PET-OMat-S (machine-learned potential) run on FeCo₄ (space group R3̄m) finished: Hill shear modulus = 62.50 GPa, modulus of elasticity (Hill average) = 166.8 GPa, single-crystal elastic constant C11 = 297.6 GPa, single-crystal elastic constant C12 = 123.4 GPa, single-crystal elastic constant C13 = 86.32 GPa, single-crystal elastic constant C33 = 324.9 GPa
PBEsol run on K₃Na₃O₂S (space group Cm) finished: Hill shear modulus = 10.11 GPa, modulus of elasticity (Hill average) = 26.15 GPa, highest Γ-point phonon frequency of the simulation cell = 353.9 cm⁻¹, ΔE_mix vs. P3̄1m K₆O₂S and P3̄1m Na₆O₂S = -6.465 meV/atom, ν_H = 0.294, polycrystalline longitudinal sound velocity = 4.245 km/s
MACE-MPA-0 (machine-learned potential) run on HfNbAg (space group P4/nmm) finished: Hill shear modulus = 46.35 GPa, modulus of elasticity (Hill average) = 123.4 GPa, single-crystal elastic constant C11 = 169.1 GPa, single-crystal elastic constant C12 = 95.63 GPa, single-crystal elastic constant C13 = 100.7 GPa, single-crystal elastic constant C33 = 162.7 GPa
SevenNet-0 (machine-learned potential) run on Y₃PtAl₃Si₂ (space group P6̄2m) finished: Hill shear modulus = 24.02 GPa, modulus of elasticity (Hill average) = 65.88 GPa, single-crystal elastic constant C11 = 102.2 GPa, single-crystal elastic constant C12 = 70.38 GPa, single-crystal elastic constant C13 = 71.53 GPa, single-crystal elastic constant C33 = 151.0 GPa
PET-MAD-S 1.6 (machine-learned potential) run on KRhO₂ (space group Fd3̄m) finished: Hill shear modulus = 84.73 GPa, modulus of elasticity (Hill average) = 213.4 GPa, single-crystal elastic constant C11 = 316.5 GPa, single-crystal elastic constant C12 = 63.19 GPa, single-crystal elastic constant C44 = 64.39 GPa, ν_H = 0.259
PET-OMAD-S+D3(BJ) (machine-learned potential) run on ordered InGaTe₀.₅S₂.₅ (space group Cm) finished: Hill shear modulus = 22.23 GPa, modulus of elasticity (Hill average) = 57.09 GPa, highest Γ-point phonon frequency of the simulation cell = 386.5 cm⁻¹, ΔE_mix vs. Cmc21 InGaTe₃ and Cmc21 InGaS₃ = 14.33 meV/atom, ν_H = 0.284
PET-OMat-S (machine-learned potential) run on V₄GaSiN₂ (space group P6̄m2) finished: Hill shear modulus = 106.3 GPa, modulus of elasticity (Hill average) = 266.7 GPa, single-crystal elastic constant C11 = 290.0 GPa, single-crystal elastic constant C12 = 95.40 GPa, single-crystal elastic constant C13 = 137.6 GPa, single-crystal elastic constant C33 = 316.1 GPa
MACE-MPA-0+D3(BJ) (machine-learned potential) run on LuGaAl2S6 (space group R3m) finished: Hill shear modulus = 29.67 GPa, modulus of elasticity (Hill average) = 76.68 GPa, single-crystal elastic constant C11 = 116.7 GPa, single-crystal elastic constant C12 = 48.84 GPa, single-crystal elastic constant C13 = 34.34 GPa, single-crystal elastic constant C33 = 92.50 GPa
PET-MAD-S 1.6+D3(BJ) (machine-learned potential) run on ordered SrS₀.₂₅Se₀.₇₅ (space group Pmmm) finished: Hill shear modulus = 32.64 GPa, modulus of elasticity (Hill average) = 79.77 GPa, ν_H = 0.222, polycrystalline longitudinal sound velocity = 4.576 km/s, speed of sound (shear waves, polycrystal) = 2.736 km/s, θ_D from the mean sound velocity = 291.8 K
PET-OMat-S (machine-learned potential) run on Pd₂P (space group Fm3̄m) finished: Hill shear modulus = 23.62 GPa, modulus of elasticity (Hill average) = 67.39 GPa, single-crystal elastic constant C11 = 167.3 GPa, single-crystal elastic constant C12 = 145.4 GPa, single-crystal elastic constant C44 = 39.28 GPa, ν_H = 0.426
PET-OMAD-S (machine-learned potential) run on RuPdP (space group F4̄3m) finished: Hill shear modulus = 77.23 GPa, modulus of elasticity (Hill average) = 207.7 GPa, single-crystal elastic constant C11 = 429.0 GPa, single-crystal elastic constant C12 = 119.3 GPa, single-crystal elastic constant C44 = 46.53 GPa, ν_H = 0.344
Hartree-Fock+SOC run on BaSr2O3 (space group Immm) finished: Hill shear modulus = 50.02 GPa, modulus of elasticity (Hill average) = 125.2 GPa, ν_H = 0.251, polycrystalline longitudinal sound velocity = 5.401 km/s, speed of sound (shear waves, polycrystal) = 3.113 km/s
PET-OMat-S (machine-learned potential) run on Y₂Pt₂Cu (space group Immm) finished: Hill shear modulus = 30.76 GPa, modulus of elasticity (Hill average) = 84.34 GPa, ν_H = 0.371, polycrystalline longitudinal sound velocity = 3.817 km/s, speed of sound (shear waves, polycrystal) = 1.728 km/s, θ_D from the mean sound velocity = 212.4 K
PET-OMat-S (machine-learned potential) run on Mg₄NiRh (space group Cmmm) finished: Hill shear modulus = 36.93 GPa, modulus of elasticity (Hill average) = 92.45 GPa, ν_H = 0.252, polycrystalline longitudinal sound velocity = 5.136 km/s, speed of sound (shear waves, polycrystal) = 2.959 km/s, θ_D from the mean sound velocity = 380.6 K
PET-OMat-S (machine-learned potential) run on Mg6CuZn (space group I4/mmm) finished: Hill shear modulus = 21.38 GPa, modulus of elasticity (Hill average) = 54.70 GPa, single-crystal elastic constant C11 = 78.99 GPa, single-crystal elastic constant C12 = 15.71 GPa, single-crystal elastic constant C13 = 35.17 GPa, single-crystal elastic constant C33 = 46.09 GPa
MACE-MPA-0 (machine-learned potential) run on LaCu₂Zn₂B (space group P4/mmm) finished: Hill shear modulus = 35.98 GPa, modulus of elasticity (Hill average) = 94.06 GPa, single-crystal elastic constant C11 = 162.3 GPa, single-crystal elastic constant C12 = 33.42 GPa, single-crystal elastic constant C13 = 51.23 GPa, single-crystal elastic constant C33 = 134.6 GPa
PET-MAD-S 1.6 (machine-learned potential) run on ordered Ga₀.₄Sc₀.₆N (space group C2/m) finished: Hill shear modulus = 134.1 GPa, modulus of elasticity (Hill average) = 332.1 GPa, ν_H = 0.239, polycrystalline longitudinal sound velocity = 8.505 km/s, speed of sound (shear waves, polycrystal) = 4.983 km/s, θ_D from the mean sound velocity = 749.0 K
PET-OMat-S (machine-learned potential) run on Hf₂NiAg (space group Fm3̄m) finished: Hill shear modulus = 21.93 GPa, modulus of elasticity (Hill average) = 62.28 GPa, single-crystal elastic constant C11 = 148.1 GPa, single-crystal elastic constant C12 = 120.9 GPa, single-crystal elastic constant C44 = 30.25 GPa, ν_H = 0.420
LDA run on Si₃GeSn₂ (space group I4̄m2) finished: Hill shear modulus = 44.69 GPa, modulus of elasticity (Hill average) = 110.3 GPa, single-crystal elastic constant C11 = 135.1 GPa, single-crystal elastic constant C12 = 24.25 GPa, single-crystal elastic constant C13 = 47.74 GPa
HSE06 run on TiTaWGa (space group F4̄3m) finished: Hill shear modulus = 71.15 GPa, modulus of elasticity (Hill average) = 190.5 GPa, single-crystal elastic constant C11 = 246.3 GPa, single-crystal elastic constant C12 = 172.5 GPa, single-crystal elastic constant C44 = 110.2 GPa, ν_H = 0.339
PET-MAD-S 1.6 (machine-learned potential) run on ordered BaPtZn₀.₇₅Cd₀.₂₅ (space group Imm2) finished: Hill shear modulus = 18.79 GPa, modulus of elasticity (Hill average) = 50.57 GPa, highest Γ-point phonon frequency of the simulation cell = 193.6 cm⁻¹, ΔE_mix vs. P63/mmc BaPtZn and P63/mmc BaPtCd = 3.639 meV/atom, ν_H = 0.345, polycrystalline longitudinal sound velocity = 3.053 km/s
PBEsol run on ordered PbMnS₁.₅Te₀.₅ (space group Pm) (remark: not the ground state) finished: Hill shear modulus = 8.63 GPa, modulus of elasticity (Hill average) = 24.21 GPa, highest spin moment of any atom = 4.140 Bohr magnetons, ν_H = 0.403, polycrystalline longitudinal sound velocity = 3.057 km/s, speed of sound (shear waves, polycrystal) = 1.231 km/s
MACE-MPA-0 (machine-learned potential) run on Sr2PdPtAs2 (space group Pc) finished: Hill shear modulus = 27.96 GPa, modulus of elasticity (Hill average) = 73.26 GPa, highest Γ-point phonon frequency of the simulation cell = 186.3 cm⁻¹, ΔE_mix vs. I41md SrPtAs and I41md SrPdAs = -5.170 meV/atom, ν_H = 0.310, polycrystalline longitudinal sound velocity = 3.744 km/s
PET-OMat-S (machine-learned potential) run on ordered AlP₀.₈As₀.₂ (space group I4̄) finished: Hill shear modulus = 45.52 GPa, modulus of elasticity (Hill average) = 114.7 GPa, single-crystal elastic constant C11 = 131.2 GPa, single-crystal elastic constant C12 = 48.88 GPa, single-crystal elastic constant C13 = 58.80 GPa, single-crystal elastic constant C33 = 121.5 GPa